r2SCAN predicts that (111) cleavage through a layer of interstitial N in cubic Si [Fd-3m, No. 227] (1.95 N per nm² or 1 per 4 primitive cells of the plane, neutral cell, cut between atomic planes 2.36 Å apart, with N on the relaxed surface after cleaving) (remark: may depend on the slab's thickness; may be a surface state) has a depth of the highest filled level below the vacuum level (of the face with N) of 5.04 eV.